DFT results

With HSE06, we obtain for a N–Ti defect pair (N_C–Ti_Si) in 4H-silicon carbide (ground-state configuration in each charge state) (remark: not checked against measurements) a ΔE^f (q = 0, hydrostatic, ΔV/V0 = -1.5%) of 89 meV, a ΔE^f (q = 0, hydrostatic, ΔV/V0 = +1.5%) of -88 meV, a ΔE_form (-2% biaxial strain, (001) plane, q = 0) of 344 meV, a ΔE_form (+2% biaxial strain, (001) plane, q = 0) of -362 meV, a formation energy at -1% strain under [100] uniaxial stress relative to the unstrained crystal, charge state 0, energetically most favourable orientation of 51 meV and a formation energy at +1% strain under [100] uniaxial stress relative to the unstrained crystal, charge state 0, energetically most favourable orientation of -86 meV. Calculations on rock salt ZnO with Na on 4.17% of the cation sites and compensating vacancies on 2.08% of the O sites (stress-free, one quasi-random Zn46Na2O47 cell) with r2SCAN+rVV10 (remark: this method missed its lab check) yield an energy relative to the wurtzite-type (B4) structure of 107.3 meV per formula unit. Calculations on P21/c ZrO2 with 12.5% of the cations replaced by Al, charge-balanced by O vacancies at 3.12% site concentration (Zr28Al4O62 SQS supercell, one configuration, matched to the polar phase's (111) plane at +2% biaxial strain, own lowest-energy orientation) with PBEsol (remark: not checked against measurements; the polar phase is strongly distorted) yield a ΔE vs. polar Pca21 film of 7.6 meV per formula unit. Calculations on RhH(CO)4* → Rh(CO)4* + H* on Rh(111) precovered with 6.0 CO/nm² (simulation cell of 1.01 nm² in the surface plane) with RPBE//rev-vdW-DF2 (remark: this method puts whole depositions too far uphill; a ligand is bound by another atom than usual; an adsorbed state may be short-lived; it may split as it lands; the layer rearranges into a higher form than its reference, and a lower one may exist) yield a reaction energy with each species adsorbed separately of -0.68 eV. Calculations on C at the Σ5 (210)[001] symmetric tilt grain boundary in fcc Au (one solute atom per 0.76 nm²) with r2SCAN (remark: this method missed its lab check) yield a solute binding energy at the most stable site relative to an interstitial site in bulk Au, negative if bound of -0.70 eV. Calculations on tetragonal Li2Sn5 (P4/mbm, tetragonal) (r2SCAN lattice parameters and atomic positions) with PBEsol + Boltzmann transport with a constant mean free path (remark: not checked against measurements) yield a transverse orbital magnetoresistance Δρ/ρ at Bλ = 100 T nm (averaged over three axes) of 8.5 %, a transverse orbital magnetoresistance Δρ/ρ at Bλ = 1000 T nm (averaged over three axes) of 120 %, a relative resistivity change from orbital motion in a longitudinal magnetic field, averaged over three axes at Bℓ = 100 T nm of 4.1 % and a relative resistivity change from orbital motion in a longitudinal magnetic field, averaged over three axes at Bℓ = 1000 T nm of 47 %. Calculations on Ag impurity in orthorhombic dimolybdenum carbide (Mo2C) (Pbcn, orthorhombic) (chemical-potential range limited by precipitation of the pure elements or by vacancies forming spontaneously, without other compounds as competing phases) with RPBE on r2SCAN geometries (remark: not checked against measurements) yield an activation energy for interstitial diffusion at equilibrium under Mo-rich conditions, referenced to the most stable site of 4.75 eV and an activation energy for interstitial diffusion at equilibrium under C-rich conditions, referenced to the most stable site of 5.03 eV. With rev-vdW-DF2, we obtain for the band of the antisymmetric Ga-C stretch of CH3 bonded to Ga (one mode per cell) at the reacting site before the step O-GaMe2* + H2O → O-GaMe(OH)* + CH4 (earlier: GaMe3 binds at O-H and loses Me as CH4) on amorphous InGaZnO4 with a surface OH density of 6.9 nm⁻² (lateral cell size 1.2 nm²) (remark: such values missed their lab check in r2SCAN+rVV10; one small patch, and a learned potential made the glass) a band position (harmonic approximation) of 579 cm^-1. With HSE06 on r2SCAN geometries, we obtain for a Zn atom (bonded to 4 O; 2.46 Å from the defect) at interstitial H (charge +1; as a hydroxyl; nearest metals Zn at 2.5 Å, Zn at 2.5 Å, In at 2.7 Å, In at 2.7 Å and In at 2.8 Å) in amorphous In-Zn oxide (In:Zn = 5:1) (remark: such values missed their lab check; a learned potential made the glass) a C_Q(⁶⁷Zn) of 23.9 MHz. Calculations on the reaction Ga-O + H2S → Ga-SH + H-O of one molecule with one Ga-O bond in amorphous Ga2O3 (at one 1.79 Å bond picked for a low transition state and for a low product, with the attacked Ga bonded to 4 O, and the leaving O to 2 Ga at an angle of 103° to the bond, with the molecule beside it, before it reacts) with r2SCAN+rVV10 (remark: a learned potential made the glass) yield a net atomic charge on the attacked Ga (Bader) of 1.92 e, a Bader charge of the leaving oxygen of -1.23 e, a q_Bader(S of the molecule) of -0.18 e and a net Bader charge on the transferring H of 0.18 e. With optB86b-vdW on r2SCAN geometries, we obtain for vacancy-mediated K diffusion in hexagonal tantalum nitride (TaN) (P-6m2, hexagonal) (on the Ta sublattice, in a pair with one Ta vacancy) (remark: not checked against measurements; a structure wasn't relaxed in its final electronic state) an Eb(solute–vacancy), with Eb > 0 for attraction of 1.02 eV. With r2SCAN, we obtain for an O atom (bonded to 4 In at 2.10 to 2.49 Å) (the lower in coupling of 2 such) in amorphous In2O3 (defect-free, quenched sample 6) (remark: such values missed their lab check; a learned potential made the glass) a nuclear quadrupole coupling constant C_Q of ¹⁷O of 2.42 MHz and a η (EFG) of 0.80. Calculations on the dissociation of adsorbed CH3CH2I into adsorbed C2H5 and I on Ru(0001) at an EtCp precoverage of 1.9 nm⁻² (simulation cell of 1.59 nm² in the surface plane) with harmonic transition-state theory on rev-vdW-DF2 (remark: this method missed its lab check on clean surfaces' barriers; further bonds break past the saddle) yield a log10 of the rate constant of the forward reaction in s⁻¹ at 200 °C of 11.8, a log10 of the rate constant of the forward reaction in s⁻¹ at 300 °C of 12.0, a log10 of the rate constant of the forward reaction in s⁻¹ at 400 °C of 12.2 and a 300 °C reverse rate constant per site at unit coverages, log10(k/s⁻¹) of 0.7. With HSE06, we obtain for a Ge–Mg defect pair (Ge_C–Mg_C) in cubic carbon (C) (Fd-3m, cubic) (charge -1, spin 1/2, about Cs symmetry, nucleus: Ge with 4 C at 1.86 to 2.01 Å and 1 Mg at 2.25 Å, part of the defect, 2.01 Å from the atom with the most spin) (remark: the isotropic part lacks core polarization) a ⁷³Ge isotropic HF parameter a of -10.1 MHz and a ⁷³Ge anisotropic hf coupling A_aniso (A∥ = A_iso + 2A_aniso) of -1.28 MHz. Calculations on an N vacancy with 2 H atoms added near the interface between SiO2 and the polar faces of GaN (SiO2/GaN interface 1, gallium-polar (0001) orientation of the GaN, 1.3 Å into the GaN) with HSE06 (remark: one site in one model) yield a M_tot (spin) for charge state -1 of 0.00 μ_B. Calculations on the reaction CH3CH2CH2C* → CH3CH2CHC* + H* on Si-terminated HfSi(210) (axes b < c < a) with harmonic transition-state theory on optB88-vdW//rev-vdW-DF2 (remark: the same calculation in rev-vdW-DF2 missed its lab check on barriers) yield a log10 of the rate constant of the forward reaction in s⁻¹ at 200 °C of 7.9, a log10 of the rate constant of the forward reaction in s⁻¹ at 300 °C of 8.8, a log10 of the rate constant of the forward reaction in s⁻¹ at 400 °C of 9.5 and a 300 °C reverse rate constant per site at unit coverages, log10(k/s⁻¹) of 9.1. With optB88-vdW//rev-vdW-DF2, we obtain for the reaction Sc(cyclo[CCHCHCHCH])* → Sc* + cyclo[CCHCHCHCH]* on Sc/Si-terminated ScSi(010) (axes c < a < b) (remark: the same calculation in rev-vdW-DF2 missed its lab check; the saddle has no imaginary mode on a rigid slab; DFT didn't follow the whole path) an activation barrier relative to the adsorbed reactant of 1.67 eV. Calculations on the aqueous oxidation of the Si-Sb bond of Si(OH)3-SbH2 (a cluster model of antimony-doped silicon) by HO2⁻ (stepwise oxidative pathway, 1 M etchant, 3 added explicit waters) with ωB97M-V/SMD//B3LYP-D4 (remark: this method missed its lab check) yield a Gibbs free energy of association of the separated reactants into the reactant complex at 25 °C of -15.3 kJ mol⁻¹, a Gibbs free energy of the first transition state (Si-O bond formation) relative to the separated reactants at 25 °C of 20.9 kJ mol⁻¹, a G_rel of the intermediate (adduct, 25 °C, separated reactants as reference) of -0.8 kJ mol⁻¹, a G_rel of TS2 (Sb–O formation, Si–Sb and O–O scission, H-transfer, 25 °C, zero at isolated reactants) of 6.4 kJ mol⁻¹ and a Gibbs free energy change from the separated reactants to the product complex at 25 °C of -440.8 kJ mol⁻¹. With rev-vdW-DF2, we obtain for the reaction Ir(hfac)(CO)2(g) + CH3OH(g) + 7/2 O2(g) → Ir(s) + 3 CF2O(g) + 3 CO2(g) + 2 CO(g) + 3/2 H2(g) + H2O(g) (hfac: hexafluoroacetylacetonate) (remark: this method missed its lab check, putting depositions too far uphill) a reaction energy from total electronic energies of -12.58 eV, a ΔrG at 200 °C, pi = 1 bar for every gas of -16.48 eV, a ΔrG at 300 °C, pi = 1 bar for every gas of -17.19 eV and a ΔrG at 400 °C, pi = 1 bar for every gas of -17.91 eV. Calculations on an ordered monolayer of the carboxylic acid C13H26O2 (R-COOH → RCOO* + H*, R = dodecyl, H* on a surface anion) on hexagonal La2O3, clean (0001) surface (coverage 4.99 molecules nm⁻², 2 per surface cell) with rev-vdW-DF2 (remark: this kind of calculation missed its lab check; includes a rearrangement of the surface) yield a monolayer thickness (top atom of the uncoated surface to top atom of the molecules, excluding H) of 13.8 Å. Calculations on a Ti–H defect pair (Ti_Hf–H_i) in monoclinic hafnium oxide (P2_1/c, monoclinic) (net magnetization 0 μB (q = +1), 1 μB (q = 0), metastable geometry for q = +1) with r2SCAN (remark: such energies were too low in their lab check) yield a classical (Franck-Condon) emission energy for radiative electron capture at charge +1 of 0.78 eV and a vertical photoionisation energy for electron release from charge state 0 of 2.63 eV. Calculations on ZnO (space group P6_3mc) doped with 5.9×10²⁰ cm⁻³ of Ca replacing 1.39% of the Zn atoms (neutral dopants on a regular lattice, r2SCAN cell of the dopant-free crystal, SOC off) with TASK on r2SCAN geometries (remark: not checked against measurements) yield a host-band free-carrier density normalised to the dopant density of 0.00. Calculations on the etch step (*Si)2(*SiBr)SiBr + F2(g) → (*Si)2SiBrF + *SiBrF (F2 breaking the Si-Si dimer bond) on Br-terminated Si(100)-(2×1) (one Br per dimer atom) (periodic slab with a lateral area of 1.18 nm²) with r2SCAN+rVV10 yield a r(Si–F) of the shorter new bond in the product of 1.65 Å and an interatomic distance of the longer newly formed Si-F bond in the product of 1.65 Å. With HSE06 ΔSCF on r2SCAN geometries, we obtain for a Mg–Li defect pair (Mg_Si–Li_i) in low quartz (silica) (charge -1, atom: Mg with 4 O at 1.86 to 1.95 Å, part of the defect) (remark: such values missed their lab check, which had only other elements; the frozen core may make Mg's shifts 10 to 20% too large) a Mg 2p core-level binding energy shift relative to substitutional Mg on the Si site in charge state -2 of 1.39 eV.